First-principles data

1. Fe$_2$NbSr$_3$O$_9$ in P$\bar{3}$m1: OFR2 electronic density of states near the Fermi level (within about 0.4 eV) 0.226 states/eV per atom, spin polarisation in the vicinity of the Fermi level -46.33 %, largest local spin magnetic moment μ$_{spin}$ 2.957 μ_B
2. Cu$_2$LuO$_4$ in I4$_1$/a, under uniaxial strain of +2% in the [001] direction, other dimensions fixed: PBEsol electronic density of states near the Fermi level (within about 0.4 eV) 0.409 states/eV per atom, spin polarisation in the vicinity of the Fermi level 26.87 %, largest local spin magnetic moment μ$_{spin}$ 0.220 μ_B, E$_{strain}$ 4.670 meV atom⁻¹, stress along the uniaxial loading direction (positive for tension) 7.411 GPa
3. Pt$_2$Sn$_2$TiSe$_{10}$ in C2/m, pressurized to 6 GPa: OFR2 electronic density of states near the Fermi level (within about 0.4 eV) 0.216 states/eV per atom
4. TaGe2 in Pnma, on the lattice of MoGe2: PBEsol electronic density of states near the Fermi level (within about 0.4 eV) 0.460 states/eV per atom, VRH shear modulus G 112.1 GPa, isotropic Young's modulus in the Voigt–Reuss–Hill (VRH) scheme 286.1 GPa, Poisson's ratio from the Hill-averaged bulk and shear moduli 0.276, polycrystalline longitudinal sound velocity 5.573 km/s, shear sound speed (polycrystalline) 3.098 km/s